Computed values

- tetragonal In2BiAs (P-4m2, #115), on the lattice of In2BiSb: hybrid DFT (HSE06) calculated band gap E_g 0.00 eV
- monoclinic Zn4AtI7 (Cm, #8): hybrid DFT (HSE06) (remark: doubtful: it includes the strain energy of another functional's geometry) formation enthalpy -0.69 eV/atom
- trigonal NiAg2CuIn2 (P3m1, #156), -4.5% biaxial strain in the (0001) plane, other dimensions held: DFT (LDA) D(E) averaged from about 0.2 eV below to about 0.2 eV above E_F 0.286 states/eV per atom
- rhombohedral K2InBiBr6 (R3, #146): MACE-MPA-0 (machine-learned potential) (remark: without LO-TO splitting) maximum zone-center phonon frequency (no LO-TO splitting) 141 cm⁻¹
- triclinic C10H20MgO12 (P-1, #2), at 0.5 GPa: DFT (r2SCAN) (remark: doubtful) hole effective mass m_h* harmonically averaged over directions 4.141 m_e
- tetragonal MgHg2Be2Te5 (I-4m2, #119): hybrid DFT (HSE06) calculated band gap E_g 1.60 eV
- triclinic Ba2SiGeTe6 (P-1, #2), P-1 order with 0% unlike pairs: BEEF-vdW (remark: doubtful: it includes the strain energy of another functional's geometry) energy relative to the P1 ordering -0.980 meV/atom
- cubic VF3Cl (Pm-3m, #221): LAK max. atomic spin moment m_s 1.800 Bohr magnetons